First-principles data

When decohesion between adjacent (211) planes in TiC in #225 (a cut that shares one atomic plane's atoms between the two sides, with C outermost on one side and Ti on the other) is calculated with r2SCAN, the longitudinal elastic stiffness along the plane's normal is 519 GPa.